First-principles data

1. DyYb (P-6m2): DFT-r2SCAN density 8.54 g/cm³, states at Fermi level 1.199 per eV per atom
2. Ta4O5 (P42/nmc): DFT-r2SCAN density 12.59 g/cm³, energy above competing phases -22 meV/atom, cohesive energy 7.54 eV/atom, states at Fermi level 0.15 per eV per atom
3. TiMoSi2 (Pbam): DFT-r2SCAN density 5.54 g/cm³, energy above competing phases 155 meV/atom, cohesive energy 5.40 eV/atom, states at Fermi level 0.48 per eV per atom
4. Cs4PtAu2 (I-42d): DFT-r2SCAN density 6.34 g/cm³, energy above competing phases 38 meV/atom, cohesive energy 2.42 eV/atom